First-principles data

r2SCAN meta-GGA predicts that the 119Sn Mössbauer spectrum of AgAuSn4 in P2/m has a mean isomer shift against CaSnO3 or SnO2 of 2.62 mm/s.